Simulation summary

At the LAK + Boltzmann transport with a constant mean free path level, NiZr₂P [P2₁/m] (structure optimized with r2SCAN, axes chosen so that c > a > b) (remark: the same calculation in r2SCAN missed its lab check; so anisotropic that a polycrystal's value can lie far from the mean) shows a direction-averaged ordinary low-field Hall coefficient RH at 295 K (negative for electrons) of 0.923 ×10⁻¹⁰ m³/C.

At the r²SCAN with spin–orbit coupling + Boltzmann transport with a constant mean free path level, Ta₅B₆ [Cmmm] (structure optimized with r2SCAN, axes chosen so that b > c > a) (remark: the same calculation in r2SCAN missed its lab check) shows an ordinary RH at 295 K (H ∥ a, low-field limit, negative if electron-like) of -5.51 ×10⁻¹⁰ m³/C, an ordinary RH at 295 K (H ∥ b, low-field limit, negative if electron-like) of -2.51 ×10⁻¹⁰ m³/C, an ordinary Hall resistivity per unit field ρH/B at 295 K for weak B along c (negative for electron-like conduction) of -0.903 ×10⁻¹⁰ m³/C and a direction-averaged ordinary low-field Hall coefficient RH at 295 K (negative for electrons) of -2.98 ×10⁻¹⁰ m³/C.

According to LAK + Boltzmann transport with a constant relaxation time, rutile platinum dioxide (at the r2SCAN equilibrium geometry) (remark: the same calculation in r2SCAN missed its lab check on Hall coefficients for a constant mean free path; it has a gap, or nearly one, in some functional, so may be no metal; the lattice has imaginary phonons at 295 K in one or more functionals; a component's sign depends on the scattering that is assumed) has an ordinary RH at 295 K (H ∥ a, low-field limit, negative if electron-like) of -46.9 ×10⁻¹⁰ m³/C, an ordinary Hall resistivity per unit field ρH/B at 295 K for weak B along c (negative for electron-like conduction) of -24.2 ×10⁻¹⁰ m³/C and a direction-averaged ordinary low-field Hall coefficient RH at 295 K (negative for electrons) of -39.3 ×10⁻¹⁰ m³/C.

At the PBEsol + Boltzmann transport with a constant relaxation time level, Mg₃Ba₂Si₄ [C2/m] (structure optimized with r2SCAN, axes chosen so that c > a > b) (remark: the same calculation in r2SCAN missed its lab check on Hall coefficients for a constant mean free path; a component's sign depends on the scattering that is assumed) shows a direction-averaged ordinary low-field Hall coefficient RH at 295 K (negative for electrons) of 25.1 ×10⁻¹⁰ m³/C.

According to PBEsol + Boltzmann transport with electron-phonon scattering, tetragonal tin monophosphide (remark: the same calculation in r2SCAN missed its lab check on Hall coefficients for a constant mean free path; so anisotropic that a polycrystal's value can lie far from the mean) has an ordinary RH at 295 K (H ∥ a, low-field limit, negative if electron-like) of -3.18 ×10⁻¹⁰ m³/C, an ordinary Hall resistivity per unit field ρH/B at 295 K for weak B along c (negative for electron-like conduction) of -2.13 ×10⁻¹⁰ m³/C, a direction-averaged ordinary low-field Hall coefficient RH at 295 K (negative for electrons) of -2.83 ×10⁻¹⁰ m³/C and a μ_Hall (295 K, e-ph scattering only, from direction-averaged quantities) of 38 cm²/(V s).

At the RPBE + Boltzmann transport with electron-phonon scattering level, tetragonal molybdenum digermanide (remark: the same calculation in r2SCAN missed its lab check on Hall coefficients for a constant mean free path) shows an ordinary RH at 295 K (H ∥ a, low-field limit, negative if electron-like) of -6.98 ×10⁻¹⁰ m³/C, an ordinary Hall resistivity per unit field ρH/B at 295 K for weak B along c (negative for electron-like conduction) of 31.6 ×10⁻¹⁰ m³/C, a direction-averaged ordinary low-field Hall coefficient RH at 295 K (negative for electrons) of 5.88 ×10⁻¹⁰ m³/C and a μ_Hall (295 K, e-ph scattering only, from direction-averaged quantities) of 15 cm²/(V s).

At the r²SCAN + Boltzmann transport with a constant relaxation time level, YCuAs2 [P4/nmm] (r2SCAN structure) (remark: this method missed its lab check on Hall coefficients for a constant mean free path; the mean Hall coefficient's sign depends on the scattering that is assumed; so anisotropic that a polycrystal's value can lie far from the mean; numerically unsure, as it hardly conducts in one direction) shows an ordinary RH at 295 K (H ∥ a, low-field limit, negative if electron-like) of -8.86 ×10⁻¹⁰ m³/C, an ordinary Hall resistivity per unit field ρH/B at 295 K for weak B along c (negative for electron-like conduction) of 0.545 ×10⁻¹⁰ m³/C and a direction-averaged ordinary low-field Hall coefficient RH at 295 K (negative for electrons) of -5.73 ×10⁻¹⁰ m³/C.

According to RPBE + Boltzmann transport with electron-phonon scattering, Ta [Im-3m] (remark: the same calculation in r2SCAN missed its lab check on Hall coefficients for a constant mean free path) has a low-field ordinary Hall constant at 295 K (positive if hole-like) of 1.03 ×10⁻¹⁰ m³/C and a phonon-limited Hall mobility μH at 295 K of 7.4 cm²/(V s).

At the LAK + Boltzmann transport with a constant mean free path level, HfPtAl [P-62m] (r2SCAN structure) (remark: the same calculation in r2SCAN missed its lab check; so anisotropic that a polycrystal's value can lie far from the mean) shows an ordinary RH at 295 K (H ∥ a, low-field limit, negative if electron-like) of 4.93 ×10⁻¹⁰ m³/C, an ordinary Hall resistivity per unit field ρH/B at 295 K for weak B along c (negative for electron-like conduction) of 4.78 ×10⁻¹⁰ m³/C and a direction-averaged ordinary low-field Hall coefficient RH at 295 K (negative for electrons) of 4.88 ×10⁻¹⁰ m³/C.

At the LAK + Boltzmann transport with a constant mean free path level, Mo₂SbS₂ [P2₁/m] (structure optimized with r2SCAN, axes chosen so that c > a > b) (remark: the same calculation in r2SCAN missed its lab check; so anisotropic that a polycrystal's value can lie far from the mean) shows a direction-averaged ordinary low-field Hall coefficient RH at 295 K (negative for electrons) of 4.34 ×10⁻¹⁰ m³/C.

According to PBEsol + Boltzmann transport with a constant relaxation time, CuScGe [P6̄2m] (at the r2SCAN equilibrium geometry) (remark: the same calculation in r2SCAN missed its lab check on Hall coefficients for a constant mean free path; the mean Hall coefficient's sign depends on the scattering that is assumed; so anisotropic that a polycrystal's value can lie far from the mean) has an ordinary RH at 295 K (H ∥ a, low-field limit, negative if electron-like) of -10.8 ×10⁻¹⁰ m³/C, an ordinary Hall resistivity per unit field ρH/B at 295 K for weak B along c (negative for electron-like conduction) of 42.2 ×10⁻¹⁰ m³/C and a direction-averaged ordinary low-field Hall coefficient RH at 295 K (negative for electrons) of 6.86 ×10⁻¹⁰ m³/C.

According to r²SCAN + Boltzmann transport with a constant mean free path, Hf3Ir5B2 [P4/mbm] (r2SCAN structure) (remark: this method missed its lab check; a component's sign depends on the scattering that is assumed; so anisotropic that a polycrystal's value can lie far from the mean; numerically unsure, as it hardly conducts in one direction) has an ordinary RH at 295 K (H ∥ a, low-field limit, negative if electron-like) of -1.11 ×10⁻¹⁰ m³/C, an ordinary Hall resistivity per unit field ρH/B at 295 K for weak B along c (negative for electron-like conduction) of -161 ×10⁻¹⁰ m³/C and a direction-averaged ordinary low-field Hall coefficient RH at 295 K (negative for electrons) of -54.3 ×10⁻¹⁰ m³/C.

According to r²SCAN with spin–orbit coupling + Boltzmann transport with a constant mean free path, Heusler ScNi2Sn [Fm-3m] (r2SCAN structure) (remark: the same calculation in r2SCAN missed its lab check) has a low-field ordinary Hall constant at 295 K (positive if hole-like) of 2.04 ×10⁻¹⁰ m³/C.

According to HSE06 + Boltzmann transport with a constant mean free path, ZnIr₂B₂ [I4/mmm] (at the r2SCAN equilibrium geometry) (remark: the same calculation in r2SCAN missed its lab check; so anisotropic that a polycrystal's value can lie far from the mean) has an ordinary RH at 295 K (H ∥ a, low-field limit, negative if electron-like) of 47.1 ×10⁻¹⁰ m³/C, an ordinary Hall resistivity per unit field ρH/B at 295 K for weak B along c (negative for electron-like conduction) of -6.83 ×10⁻¹⁰ m³/C and a direction-averaged ordinary low-field Hall coefficient RH at 295 K (negative for electrons) of 29.1 ×10⁻¹⁰ m³/C.

According to PBEsol + Boltzmann transport with a constant relaxation time, Hg₂Ca₃ [P4/mbm] (at the r2SCAN equilibrium geometry) (remark: the same calculation in r2SCAN missed its lab check on Hall coefficients for a constant mean free path) has an ordinary RH at 295 K (H ∥ a, low-field limit, negative if electron-like) of -0.375 ×10⁻¹⁰ m³/C, an ordinary Hall resistivity per unit field ρH/B at 295 K for weak B along c (negative for electron-like conduction) of 5.43 ×10⁻¹⁰ m³/C and a direction-averaged ordinary low-field Hall coefficient RH at 295 K (negative for electrons) of 1.56 ×10⁻¹⁰ m³/C.

According to PBEsol + Boltzmann transport with a constant relaxation time, rock salt yttrium antimonide (at the r2SCAN equilibrium geometry) (remark: the same calculation in r2SCAN missed its lab check on Hall coefficients for a constant mean free path; without dispersion, so weakly bound layers or chains may lie too far apart; the mean Hall coefficient's sign depends on the scattering that is assumed) has a low-field ordinary Hall constant at 295 K (positive if hole-like) of 0.557 ×10⁻¹⁰ m³/C.

According to LAK + Boltzmann transport with a constant relaxation time, B2 ZnAu [Pm3̄m] (at the r2SCAN equilibrium geometry) (remark: the same calculation in r2SCAN missed its lab check on Hall coefficients for a constant mean free path; the lattice has imaginary phonons at 295 K in one or more functionals) has a low-field ordinary Hall constant at 295 K (positive if hole-like) of 0.131 ×10⁻¹⁰ m³/C.

At the LAK + Boltzmann transport with a constant relaxation time level, Ti₂ZrH₄ [Fd3̄m] (at the r2SCAN equilibrium geometry) (remark: the same calculation in r2SCAN missed its lab check on Hall coefficients for a constant mean free path; its Fermi surface is small, so slight doping could change this greatly) shows a low-field ordinary Hall constant at 295 K (positive if hole-like) of 104 ×10⁻¹⁰ m³/C.

According to LAK + Boltzmann transport with a constant mean free path, La₄As₃ [I4̄3d] (at the r2SCAN equilibrium geometry) (remark: the same calculation in r2SCAN missed its lab check; without dispersion, so weakly bound layers or chains may lie too far apart; the mean Hall coefficient's sign depends on the scattering that is assumed) has a low-field ordinary Hall constant at 295 K (positive if hole-like) of -1.22 ×10⁻¹⁰ m³/C.

At the r²SCAN + Boltzmann transport with a constant mean free path level, lacunar spinel Nb₄GaS₈ (at the r2SCAN equilibrium geometry) (remark: this method missed its lab check) shows a low-field ordinary Hall constant at 295 K (positive if hole-like) of -9.33 ×10⁻¹⁰ m³/C.

At the PBEsol + Boltzmann transport with a constant mean free path level, CuCa [P2₁/m] (structure optimized with r2SCAN, axes chosen so that c > a > b) (remark: the same calculation in r2SCAN missed its lab check; so anisotropic that a polycrystal's value can lie far from the mean) shows a direction-averaged ordinary low-field Hall coefficient RH at 295 K (negative for electrons) of -3.46 ×10⁻¹⁰ m³/C.

At the LAK + Boltzmann transport with a constant mean free path level, D019 YAl₃ [P6₃/mmc] (at the r2SCAN equilibrium geometry) (remark: the same calculation in r2SCAN missed its lab check; so anisotropic that a polycrystal's value can lie far from the mean) shows an ordinary RH at 295 K (H ∥ a, low-field limit, negative if electron-like) of 2.59 ×10⁻¹⁰ m³/C, an ordinary Hall resistivity per unit field ρH/B at 295 K for weak B along c (negative for electron-like conduction) of 0.533 ×10⁻¹⁰ m³/C and a direction-averaged ordinary low-field Hall coefficient RH at 295 K (negative for electrons) of 1.90 ×10⁻¹⁰ m³/C.

According to HSE06 + Boltzmann transport with a constant relaxation time, Pd₂BaP₄ [I4/mmm] (at the r2SCAN equilibrium geometry) (remark: the same calculation in r2SCAN missed its lab check on Hall coefficients for a constant mean free path) has an ordinary RH at 295 K (H ∥ a, low-field limit, negative if electron-like) of -0.506 ×10⁻¹⁰ m³/C, an ordinary Hall resistivity per unit field ρH/B at 295 K for weak B along c (negative for electron-like conduction) of 28.8 ×10⁻¹⁰ m³/C and a direction-averaged ordinary low-field Hall coefficient RH at 295 K (negative for electrons) of 9.26 ×10⁻¹⁰ m³/C.

At the HSE06 + Boltzmann transport with a constant relaxation time level, HfOsSi [P-62m] (r2SCAN structure) (remark: the same calculation in r2SCAN missed its lab check on Hall coefficients for a constant mean free path; a component's sign depends on the scattering that is assumed; so anisotropic that a polycrystal's value can lie far from the mean) shows an ordinary RH at 295 K (H ∥ a, low-field limit, negative if electron-like) of 0.224 ×10⁻¹⁰ m³/C, an ordinary Hall resistivity per unit field ρH/B at 295 K for weak B along c (negative for electron-like conduction) of -18.3 ×10⁻¹⁰ m³/C and a direction-averaged ordinary low-field Hall coefficient RH at 295 K (negative for electrons) of -5.95 ×10⁻¹⁰ m³/C.

At the PBEsol + Boltzmann transport with a constant mean free path level, Ti₆Si₂B [P6̄2m] (at the r2SCAN equilibrium geometry) (remark: the same calculation in r2SCAN missed its lab check; so anisotropic that a polycrystal's value can lie far from the mean) shows an ordinary RH at 295 K (H ∥ a, low-field limit, negative if electron-like) of 1.83 ×10⁻¹⁰ m³/C, an ordinary Hall resistivity per unit field ρH/B at 295 K for weak B along c (negative for electron-like conduction) of 8.99 ×10⁻¹⁰ m³/C and a direction-averaged ordinary low-field Hall coefficient RH at 295 K (negative for electrons) of 4.21 ×10⁻¹⁰ m³/C.

According to r²SCAN + Boltzmann transport with a constant mean free path, Sn₃Zr₅Si [P6₃/mcm] (at the r2SCAN equilibrium geometry) (remark: this method missed its lab check; the bands' parts of the mean Hall coefficient nearly cancel, so unequal scattering could change even its sign; so anisotropic that a polycrystal's value can lie far from the mean) has an ordinary RH at 295 K (H ∥ a, low-field limit, negative if electron-like) of -1.33 ×10⁻¹⁰ m³/C, an ordinary Hall resistivity per unit field ρH/B at 295 K for weak B along c (negative for electron-like conduction) of -2.50 ×10⁻¹⁰ m³/C and a direction-averaged ordinary low-field Hall coefficient RH at 295 K (negative for electrons) of -1.72 ×10⁻¹⁰ m³/C.

According to r²SCAN with spin–orbit coupling + Boltzmann transport with a constant mean free path, HfAg [P4/nmm] (r2SCAN structure) (remark: the same calculation in r2SCAN missed its lab check; a component's sign depends on the scattering that is assumed) has an ordinary RH at 295 K (H ∥ a, low-field limit, negative if electron-like) of 1.77 ×10⁻¹⁰ m³/C, an ordinary Hall resistivity per unit field ρH/B at 295 K for weak B along c (negative for electron-like conduction) of 0.106 ×10⁻¹⁰ m³/C and a direction-averaged ordinary low-field Hall coefficient RH at 295 K (negative for electrons) of 1.21 ×10⁻¹⁰ m³/C.

At the r²SCAN + Boltzmann transport with electron-phonon scattering level, L12 InPt₃ [Pm3̄m] (remark: this method missed its lab check on Hall coefficients for a constant mean free path) shows a low-field ordinary Hall constant at 295 K (positive if hole-like) of 3.72 ×10⁻¹⁰ m³/C and a phonon-limited Hall mobility μH at 295 K of 17 cm²/(V s).

At the LAK + Boltzmann transport with a constant relaxation time level, NbPSe [Immm] (r2SCAN structure, axes a < b < c) (remark: the same calculation in r2SCAN missed its lab check on Hall coefficients for a constant mean free path; a component's sign depends on the scattering that is assumed; so anisotropic that a polycrystal's value can lie far from the mean) shows an ordinary RH at 295 K (H ∥ a, low-field limit, negative if electron-like) of 2.79 ×10⁻¹⁰ m³/C, an ordinary RH at 295 K (H ∥ b, low-field limit, negative if electron-like) of -3.27 ×10⁻¹⁰ m³/C, an ordinary Hall resistivity per unit field ρH/B at 295 K for weak B along c (negative for electron-like conduction) of -3.16 ×10⁻¹⁰ m³/C and a direction-averaged ordinary low-field Hall coefficient RH at 295 K (negative for electrons) of -1.21 ×10⁻¹⁰ m³/C.

According to LAK + Boltzmann transport with a constant relaxation time, NiZr₂P₂ [P6₃/mmc] (at the r2SCAN equilibrium geometry) (remark: the same calculation in r2SCAN missed its lab check on Hall coefficients for a constant mean free path) has an ordinary RH at 295 K (H ∥ a, low-field limit, negative if electron-like) of -28.8 ×10⁻¹⁰ m³/C, an ordinary Hall resistivity per unit field ρH/B at 295 K for weak B along c (negative for electron-like conduction) of -20.3 ×10⁻¹⁰ m³/C and a direction-averaged ordinary low-field Hall coefficient RH at 295 K (negative for electrons) of -26.0 ×10⁻¹⁰ m³/C.

According to PBEsol + Boltzmann transport with a constant mean free path, Ga₁₆Co₃Y₄ [P4/mmm] (at the r2SCAN equilibrium geometry) (remark: the same calculation in r2SCAN missed its lab check; so anisotropic that a polycrystal's value can lie far from the mean) has an ordinary RH at 295 K (H ∥ a, low-field limit, negative if electron-like) of -14.4 ×10⁻¹⁰ m³/C, an ordinary Hall resistivity per unit field ρH/B at 295 K for weak B along c (negative for electron-like conduction) of 0.684 ×10⁻¹⁰ m³/C and a direction-averaged ordinary low-field Hall coefficient RH at 295 K (negative for electrons) of -9.35 ×10⁻¹⁰ m³/C.

At the PBEsol + Boltzmann transport with a constant mean free path level, IrLuSi [Pnma] (structure optimized with r2SCAN, axes chosen so that c > a > b) (remark: the same calculation in r2SCAN missed its lab check; the mean Hall coefficient's sign depends on the scattering that is assumed) shows an ordinary RH at 295 K (H ∥ a, low-field limit, negative if electron-like) of 3.49 ×10⁻¹⁰ m³/C, an ordinary RH at 295 K (H ∥ b, low-field limit, negative if electron-like) of 1.41 ×10⁻¹⁰ m³/C, an ordinary Hall resistivity per unit field ρH/B at 295 K for weak B along c (negative for electron-like conduction) of -8.51 ×10⁻¹⁰ m³/C and a direction-averaged ordinary low-field Hall coefficient RH at 295 K (negative for electrons) of -1.21 ×10⁻¹⁰ m³/C.